We ran r²SCAN on molybdenum phosphide (MoP) (P-6m2, #187) (WC-type phase, under pure shear stress on (0001) along [2-1-10]) (remark: past the first instability in r2SCAN) and found that its ε_⊥ (normal to the slip plane) at shear strain γ = 24.5% is 2.7 %, its ε_⊥ (normal to the slip plane) at shear strain γ = 28% is 3.4 % and its ε_⊥ (normal to the slip plane) at shear strain γ = 31.5% is 4.1 %.
We ran r²SCAN on gallium antimonide (GaSb) (F-43m, #216) ((111) biaxial tension, equal in-plane strains, zero out-of-plane normal stress) and found that its ε_zz at ε_xx = ε_yy = 12% is -4.5 %, its ε_zz at ε_xx = ε_yy = 14% is -5.1 %, its ε_zz at ε_xx = ε_yy = 16% is -5.7 %, its ε_zz at ε_xx = ε_yy = 18% is -6.3 %, its ε_zz at ε_xx = ε_yy = 20% is -7.1 % and its ε_zz at ε_xx = ε_yy = 22% is -7.9 %.
We ran r²SCAN on iridium monosilicide (IrSi) (Pnma, #62) (MnP-type cell with c > a > b, [010] shear loading on (100), otherwise stress-free) and found that its ε_⊥ (normal to the slip plane) at shear strain γ = 1.4% is 0.0 %, its ε_⊥ (normal to the slip plane) at shear strain γ = 3.5% is 0.1 %, its ε_⊥ (normal to the slip plane) at shear strain γ = 7% is 0.3 %, its ε_⊥ (normal to the slip plane) at shear strain γ = 10.5% is 0.6 %, its ε_⊥ (normal to the slip plane) at shear strain γ = 12.2% is 0.7 % and its ε_⊥ (normal to the slip plane) at shear strain γ = 14% is 0.7 %.
When Pt2Si (I4/mmm) (in shear on (011) along [11-1], other stresses relaxed) is calculated with r²SCAN (remark: past the peak, where the crystal may have given way), the ε_⊥ (normal to the slip plane) at shear strain γ = 5.7% is 0.0 %.